Simulation summary

compound	system	theory	net atomic charge of Ru in the first product by Hirshfeld partitioning [e]	O–H internuclear separation for the new bond in the second-listed product [angstrom]	MBO(O–H) for the new bond in the second product	Hirshfeld charge on O in the second product [e]
the gas-phase abstraction Ru(dmbd)(CO)3 + OH → Ru(CH3C(CH2)C(CH2)CH2)(CO)3 + H2O	dmbd: 2,3-dimethylbutadiene	ωB97X-D3(BJ)	0.29	0.96	1.00	-0.33